DFT results

Q: What does r²SCAN give for orthorhombic Pt2NiIn (Cmcm, #63)?
A: The bulk modulus K is 183 GPa.

Task: estimate the r²SCAN+U result for tetragonal V2O(PO4).
Answer: bulk modulus K 174 GPa